Formula  Case  Functional  Remark  Reaction energy before product desorption, relative to the separated reactants [eV]
bare Mo(110)  reaction MoO2Cl2 → MoO2Cl* + Cl* at a full inhibitor layer of C6H6 (bound by C6H6 → C6H5* + ½ H2; 2.6 per nm²), 1.54 nm² cell  r2SCAN+rVV10  not checked against measurements; the inhibitors move aside, over an unknown barrier  -3.02